With r²SCAN+rVV10, we obtain for a surface O atom (bonded to 2 In, and to N of the adsorbate; 0.1 Å below the adsorbate-free surface's top heavy atom) beside reacted NF3 (split into NO (with O from the slab, on O) and 3 × F (on In)) on pristine bixbyite-type In2O3(111) (surface coverage 0.56 nm⁻²) (remark: other products may be lower) a distance from O to its nearest bonded In neighbour of 2.23 Å, a maximum O–In bond length of 2.37 Å and a bond length between surface O and adsorbate N of 1.43 Å.